formula  space group  method  remark  ΔEf [eV per atom]
Ti4N3  Cmmm  RPA@r2SCAN  -  -1.59
Al4ScY3O12  Pm  MACE-MPA-0 (machine-learned potential)  -  -3.44
Mn3Ge  I4/mmm  r2SCAN-L  doubtful: it includes the strain energy of another functional's geometry  -0.16
MgCaSb  I4/mmm  GGA-PBEsol  -  -0.76
PbSnBa2O6  P4/mmm  GGA-PBEsol  -  -2.02
WAu4  I4/m  r2SCAN-L  doubtful: it includes the strain energy of another functional's geometry  0.47
K2TeCl4I2  I4/m  GGA-PBEsol  -  -1.18
Be2Sn2P3Bi  C2  vdW-DF2  -  -0.10